r2SCAN-D4//ωB97X-D3(BJ) run on removal of CO from gaseous Mo(C4H6)(CO)3 to leave Mo(C4H6)(CO)2, ligand: butadiene (remark: not checked against measurements) finished: bond dissociation energy at 0 K = 2.13 eV
B2GP-PLYP-D3(BJ)//ωB97X-D3(BJ) run on the gas-phase dissociation Ru(acac) → Ru + acac, acac: acetylacetonato (remark: not checked against measurements; a ground state's spin is unsure; an atom's spin-orbit lowering may be too small) finished: bond dissociation energy at 0 K = 3.38 eV
ωB97M-V//ωB97X-D3(BJ) run on gas-phase dissociation TaCl4(OtBu) → TaCl3(OtBu) + Cl (remark: not checked against measurements) finished: bond dissociation energy at 0 K = 3.86 eV
ωB97M-V//ωB97X-D3(BJ) run on gas-phase dissociation CuCp(py) → Cu(py) + Cp, py: pyridine (remark: not checked against measurements) finished: bond dissociation energy at 0 K = 3.33 eV
PBE0-D3(BJ)//ωB97X-D3(BJ) run on gas-phase dissociation SiH3(NEtMe) → SiH2(NEtMe) + H (remark: not checked against measurements) finished: bond dissociation energy at 0 K = 3.56 eV
CCSD(T)//ωB97X-D3(BJ) run on dissociation of SbOCl into SbO and Cl in the gas phase (remark: not checked against measurements) finished: bond dissociation energy at 0 K = 3.38 eV
ωB97M-V//ωB97X-D3(BJ) run on gas-phase dissociation GaCl3(OMe2) → GaCl3 + Me2O (remark: not checked against measurements) finished: bond dissociation energy at 0 K = 1.06 eV
ωB97M-V//ωB97X-D3(BJ) run on dissociation of NbOCl into NbO and Cl in the gas phase (remark: not checked against measurements) finished: bond dissociation energy at 0 K = 4.57 eV
PBE0-D3(BJ)//ωB97X-D3(BJ) run on dissociation of CH3CHF into CH3CF and H in the gas phase, parent molecule: 1-fluoroethyl radical (remark: not checked against measurements) finished: bond dissociation energy at 0 K = 3.91 eV
r2SCAN-D4//ωB97X-D3(BJ) run on gas-phase dissociation TiCp2Cl → TiCp2 + Cl (remark: not checked against measurements) finished: bond dissociation energy at 0 K = 4.45 eV
PBE0-D3(BJ)//ωB97X-D3(BJ) run on dissociation of TiH2F2 into TiH2F and F in the gas phase (remark: not checked against measurements) finished: bond dissociation energy at 0 K = 5.97 eV
CCSD(T)//ωB97X-D3(BJ) run on dissociation of BBr2 into BBr and Br in the gas phase (remark: not checked against measurements) finished: bond dissociation energy at 0 K = 2.62 eV
PBE0-D3(BJ)//ωB97X-D3(BJ) run on gas-phase dissociation RuCpMe → RuCp + CH3 (remark: not checked against measurements) finished: bond dissociation energy at 0 K = 2.87 eV
ωB97M-V//ωB97X-D3(BJ) run on the gas-phase dissociation PdOF → PdF + O (remark: not checked against measurements; unsure, as CCSD(T) disagrees) finished: bond dissociation energy at 0 K = 2.51 eV
PBE0-D3(BJ)//ωB97X-D3(BJ) run on dissociation of AlF(NH2)2 into Al(NH2)2 and F in the gas phase (remark: not checked against measurements) finished: bond dissociation energy at 0 K = 6.61 eV
r2SCAN-D4//ωB97X-D3(BJ) run on gas-phase dissociation CF3C≡CF → C3F3 + F, parent molecule: tetrafluoropropyne (remark: not checked against measurements) finished: bond dissociation energy at 0 K = 4.60 eV
PBE0-D3(BJ)//ωB97X-D3(BJ) run on removal of SH from gaseous Te(SH)2 to leave Te(SH) (remark: not checked against measurements) finished: bond dissociation energy at 0 K = 2.21 eV
ωB97M-V//ωB97X-D3(BJ) run on dissociation of IrHCl into IrH and Cl in the gas phase (remark: not checked against measurements) finished: bond dissociation energy at 0 K = 3.41 eV
B2GP-PLYP-D3(BJ)//ωB97X-D3(BJ) run on the gas-phase dissociation GeCl2(OH) → GeCl2 + OH (remark: not checked against measurements) finished: bond dissociation energy at 0 K = 2.21 eV
ωB97M-V//ωB97X-D3(BJ) run on gas-phase dissociation GeMe2(NH2) → GeMe2 + NH2 (remark: not checked against measurements; a structure keeps a stray imaginary mode) finished: bond dissociation energy at 0 K = 2.47 eV
r2SCAN-D4//ωB97X-D3(BJ) run on gas-phase dissociation MoCpBr → MoCp + Br (remark: not checked against measurements) finished: bond dissociation energy at 0 K = 4.67 eV
B2GP-PLYP-D3(BJ)//ωB97X-D3(BJ) run on gas-phase dissociation TaO(OMe) → Ta(OMe) + O (remark: not checked against measurements; spin-contaminated) finished: bond dissociation energy at 0 K = 8.31 eV
B2GP-PLYP-D3(BJ)//ωB97X-D3(BJ) run on the gas-phase dissociation BH3(CO) → BH3 + CO (remark: not checked against measurements) finished: bond dissociation energy at 0 K = 1.02 eV
PBE0-D3(BJ)//ωB97X-D3(BJ) run on gas-phase dissociation S(OH)(OEt) → S(OEt) + OH (remark: not checked against measurements) finished: bond dissociation energy at 0 K = 3.04 eV